First-principles data

- bare (0001)-oriented ruthenium surface, W atom (bonded to 5 Cl, and to 3 Ru of the surface) of intact adsorbed WCl5, at a coverage of 0.99/nm²: r²SCAN ΔSCF on r²SCAN+rVV10 geometries (remark: its lab check passed, but had no case like this; its calibration, in a metal, may not carry over; at best metastable, as a reacted form is lower; about the mean of a spin-split line; less sure for a transition metal in a compound) W 4f7/2 XPS peak position on a Fermi-referenced binding-energy scale calibrated with one measured line 32.11 eV
- a-InGaZnO4 (low density, 5.24 g/cc), Ga atom (bonded to 4 O; 3.96 Å from the defect) at interstitial H (charge -1; as a hydroxyl; nearest metals Ga at 2.5 Å, In at 2.6 Å, Zn at 2.8 Å, In at 3.0 Å and In at 3.1 Å): r2SCAN (remark: not checked against measurements; a learned potential made the glass; metals trap two of the electrons, and in HSE06 such forms are almost never as stable as charge +1; without the cell's charged background, about 0.2 eV higher per unit of positive charge; with the core hole its sign may differ) Ga 1s binding energy shift without final-state effects, relative to the Ga average in the defect-free film -0.09 eV, initial-state ΔBE(Ga 1s) vs. the same atom without the defect 0.03 eV
- amorphous In-Ga-Zn oxide (In:Ga:Zn = 1:2:1), O atom (bonded to 1 Ga and 2 Zn; 1.53 Å from the defect) at interstitial H (charge -1; as a hydroxyl; nearest metals Zn at 2.4 Å, Ga at 2.5 Å, Zn at 2.6 Å, Ga at 2.7 Å and Zn at 2.7 Å): LAK on r²SCAN geometries (remark: such values missed their lab check; a learned potential made the glass; it may ionize in a larger cell; metals trap two of the electrons, and in HSE06 such forms are almost never as stable as charge +1) nuclear quadrupole coupling constant C_Q of ¹⁷O 4.55 MHz
- gaseous AuCl(CNMe), name: chloro(methyl isocyanide)gold: binary-encounter-Bethe (BEB) theory on Hartree-Fock orbitals with an ωB97M-V threshold (remark: not checked against measurements; Hartree-Fock's electronic state may differ from DFT's) total ionization cross section at an incident electron energy of 10 eV 0.206 Å², total ionization cross section at an incident electron energy of 12 eV 1.03 Å², total ionization cross section at an incident electron energy of 15 eV 2.69 Å², total ionization cross section at an incident electron energy of 20 eV 5.77 Å², total ionization cross section at an incident electron energy of 30 eV 10.3 Å², total ionization cross section at an incident electron energy of 50 eV 14.2 Å²
- Pca21-phase ZrO2 doped with 6.25% La and 3.12% Ge (cation-site basis) and containing 1.56% compensating O vacancies (O-site basis), fully relaxed (zero stress), one Zr29La2GeO63 SQS realization, single ferroelectric domain, Voigt axes 1 ∥ long lattice vector and 3 ∥ P counted from fluorite: r2SCAN (remark: not checked against measurements) elastic modulus C11 313 GPa, elastic modulus C22 364 GPa, elastic modulus C33 367 GPa, elastic modulus C23 127 GPa, elastic modulus C13 107 GPa, elastic modulus C12 124 GPa
- Rh(CH3C(O)CHC(CH2)O)(C2H4)2* on Rh(211): r²SCAN+rVV10//rev-vdW-DF2 (remark: the same calculation in rev-vdW-DF2 missed its lab check; the slab's lower magnetic state isn't used) formation energy (reference phases: Rh(s), CH4(g), H2O(g), H2(g)) 6.92 eV
- In at the Σ5 (210)[001] symmetric tilt grain boundary in fcc Cu, one solute atom per 0.86 nm²: r2SCAN (remark: not checked against measurements) surface binding energy of the solute relative to a substitutional site in bulk Cu, negative for binding, at the most stable site on either fracture surface -1.35 eV
- Si-terminated bare CoSi2(111) surface (outermost trilayer Si-Co-Si), Si atom (bonded to 2 H, and to Co and Si of the surface) of intact adsorbed SiH2, at a coverage of 0.91/nm²: PBEsol ΔSCF on r²SCAN+rVV10 geometries (remark: its lab check passed, but had no case like this) Si 2p3/2 XPS peak position on a Fermi-referenced binding-energy scale calibrated with one measured line 99.38 eV, ΔBE(Si 2p3/2) vs. the substrate peak -0.20 eV